First-principles data

* a 4-atom Ag cluster on bare CoSi2(111), ending in a Si-Co-Si trilayer, lowest heaped or upright form: r2SCAN+rVV10 minimum Ag-Ag interatomic distance in the cluster 2.72 Å, closest contact with a surface Co atom 2.56 Å, total Bader charge of the cluster 0.12 e, m_s of the cluster (Hirshfeld, net) 0.0 Bohr magnetons, metal–support adhesion energy of the whole cluster, with the free cluster held in its adsorbed shape (positive if bound) 7.59 eV